Calculated properties

formula	space group	system	measured	theory	calculated VBM–CBM gap [eV]
PtNiGe	Pmmn	(010) surface, 11.0 Å film	-	DFT-PBEsol	0.00
Mg3Cd3Zn6Se8S4	Cm	-	-	PBE0@PBE	2.95
(101) Zr2Ni surface	I4/mcm	4.0 Å thick film	bulk Zr2Ni (I4/mcm): band gap 0 eV (a metal, no gap)	DFT-PBE	0.00
In2AlAs3	Imm2	-	-	PBE+D3(BJ)	0.39
InGaAlAs3	Imm2	-	-	HSE06@PBE	1.19
orthorhombic tridymite (silica)	C2221	-	SiO2 (quartz, P3121): band gap 9.0 eV (approximate)	GLLB-SC	9.87
HfSiO4	I-4m2	-	HfSiO4 (amorphous): band gap 6.0 eV	DFT-PBEsol	4.06
rhombohedral molybdenum disulfide	-	nanosheet, 1-layer slab	-	rev-vdW-DF2	1.79